Computed values

HSE06 gives Hf₂GeN₄ (I4̄2d) (+2.4% uniaxial strain along [001], other dimensions held) a calculated minimum vertical band gap of 2.836 eV, a strain energy of 6.576 meV/atom and an axial stress under uniaxial loading (tensile positive) of 6.602 GPa. PBEsol gives YAgF4 (P4/mmm) a volume of 14.0 Å3/atom. PBEsol gives ordered Sn₀.₅Ge₂.₅C (Cmm2) (at 2 GPa) (remark: doubtful: the cell's symmetry or starting geometry may have kept it from a lower structure) a lowest zone-centre optic mode frequency (negative when imaginary) of 70.18 1/cm. optB86b-vdW predicts that CoAlSi (P21/m) has a volume of 13.5 Å3/atom.